First-principles data

compound; space group; functional; enthalpy of formation [eV/atom]
Ba2Al3Si; Pmm2; r2SCAN; -0.37
YZnGe; P6_3/mmc; rev-vdW-DF2; -0.73
orthorhombic AgInS2; -; r2SCAN; -0.57
Sr2NiSi; R3m; r2SCAN; -0.38
AcPt3; Pm-3m; r2SCAN; -0.75
LuHfN2; R-3m; r2SCAN; -2.03
beta-AgGaO2; -; r2SCAN; -1.33
TiTa2C3; P-3m1; r2SCAN; -0.82
ScAu4In; C2/m; r2SCAN; -0.54
Ba2RuO5; I4mm; r2SCAN; -2.06
Sr3MoO6; P2_1/c; HSE06; -2.64
CsIn3O5; Pnma; r2SCAN; -1.80